{"compound": "SiO₂(101)-supported Ag_3 (α-cristobalite phase, 2.4 –OSiMe3 and 2.4 –OH per nm² of surface)", "system": "lowest-lying isomer found, unreacted with the support", "method": "rev-vdW-DF2", "remark": "the same calculation in r2SCAN+rVV10 missed its lab check; an atom lies within the surface; may include a change of the surface itself", "energy gain per atom on clustering of isolated adatoms (positive if clustering is favourable) [eV]": 0.88, "energy required to detach a single atom from the cluster onto the bare surface as an isolated adatom [eV]": 0.83}
{"compound": "Mg_3/H:Si(100)-(2×1), each dimer atom singly H-capped", "system": "lowest-lying isomer found, unreacted with the support", "method": "rev-vdW-DF2", "remark": "the same calculation in r2SCAN+rVV10 missed its lab check; the intact adatom is only metastable", "energy gain per atom on clustering of isolated adatoms (positive if clustering is favourable) [eV]": 0.15, "energy required to detach a single atom from the cluster onto the bare surface as an isolated adatom [eV]": 0.26}